Simulation summary

Formula & Space group & System & Method & Result & measured \\
\hline
InAlN2 & P3m1 & at 4.5 GPa & PBE & length of lattice vector a 3.303 Å; unit cell dimension c 5.452 Å; mass density 5.475 g/cc; mean nearest-neighbour distance 1.952 Å; shortest bond length from Al to its first coordination sphere 1.865 Å; maximum first-shell Al–neighbour separation r$_{max}$ 1.983 Å & - \\
Co$_{2}$NiRuSi$_{8}$ & R3m & -3% uniaxial deformation along [0001] & PBE & length of lattice vector a 3.847 Å; unit cell dimension c 37.51 Å; mass density 5.205 g/cc; mean nearest-neighbour distance 2.304 Å; shortest bond length from Co to its first coordination sphere 2.243 Å; maximum first-shell Co–neighbour separation r$_{max}$ 2.348 Å & - \\
S$_{5}$TaV & Cmcm & pressurized to 6 GPa & r2SCAN & length of lattice vector a 7.780 Å; lattice parameter b 10.06 Å; unit cell dimension c 8.217 Å; mass density 4.048 g/cc; mean nearest-neighbour distance 2.210 Å; average S-site bond length (2 nearest neighbors) 2.251 Å & - \\
CoAl & P213 & +3.6% biaxial strain in the (111) plane & PBEsol & length of lattice vector a 4.613 Å; mass density 5.829 g/cc; mean nearest-neighbour distance 2.395 Å; shortest bond length from Al to its first coordination sphere 2.346 Å; maximum first-shell Al–neighbour separation r$_{max}$ 2.933 Å; strain perpendicular to the (111) plane -2.822 % & unstrained CoAl (B2, Pm-3m): density = 6.14 g/cm³ (from lattice parameters) \\
Fe$_{2}$O$_{4}$Rh & Fd$\bar{3}$m & - & PBE+U & length of lattice vector a 8.686 Å & - \\
GeBiSbTe4 & P2 & - & PBE & length of lattice vector a 7.401 Å; lattice parameter b 9.176 Å; unit cell dimension c 7.405 Å; mass density 6.393 g/cc; mean nearest-neighbour distance 2.885 Å; cell angle beta (conventional cell) 109.3 deg & - \\
CoMgO$_{2}$ & Pmn2$_{1}$ & -1% biaxial strain parallel to (010) & PBEsol & length of lattice vector a 3.197 Å; lattice parameter b 5.674 Å; unit cell dimension c 5.056 Å; mass density 4.172 g/cc; mean nearest-neighbour distance 1.946 Å; shortest bond length from O to its first coordination sphere 1.942 Å & - \\
AlO$_{3}$Y & R$\bar{3}$c & +1% biaxial strain parallel to (0001) & PBE & length of lattice vector a 5.352 Å; unit cell dimension c 12.68 Å; mass density 5.191 g/cc; mean nearest-neighbour distance 1.986 Å; shortest bond length from Y to its first coordination sphere 2.257 Å; maximum first-shell Y–neighbour separation r$_{max}$ 2.257 Å & unstrained AlO3Y (perovskite, Pnma): density = 5.37 g/cm³ (single crystal) \\
As$_{4}$BrClI$_{2}$Se$_{4}$ & - & 2D sheet, uniaxial ε = +2.25% along the shortest lattice translation & PBEsol & length of lattice vector a 3.904 Å; lattice parameter b 9.689 Å; mean nearest-neighbour distance 2.557 Å; vertical distance between the top and bottom atoms 6.962 Å; shortest bond length from Se to its first coordination sphere 2.417 Å; maximum first-shell Se–neighbour separation r$_{max}$ 2.663 Å & - \\
YSi2NbO8 & I-4 & -3.6% biaxial strain in the (001) plane & PBE & length of lattice vector a 4.599 Å; unit cell dimension c 11.20 Å; mass density 5.132 g/cc; mean nearest-neighbour distance 1.726 Å; shortest bond length from O to its first coordination sphere 1.651 Å; maximum first-shell O–neighbour separation r$_{max}$ 1.659 Å & - \\
InGaPSb & P3m1 & +1% biaxial strain in the (0001) plane & PBE & length of lattice vector a 4.316 Å; unit cell dimension c 7.136 Å; mass density 4.865 g/cc; mean nearest-neighbour distance 2.606 Å; shortest bond length from Sb to its first coordination sphere 2.702 Å; maximum first-shell Sb–neighbour separation r$_{max}$ 2.775 Å & - \\
Ga$_{3}$InN$_{4}$ & P$\bar{6}$m2 & - & PBE & length of lattice vector a 3.488 Å; unit cell dimension c 9.608 Å; mass density 6.234 g/cc; mean nearest-neighbour distance 2.014 Å & - \\